Computed values

Compound & Symmetry & Method & Enthalpy of formation [eV/atom] \\
\hline
tetragonal Cd$_4$Co$_3$Fe & P4/mmm, no. 123 & DFT-PBEsol & 0.40 \\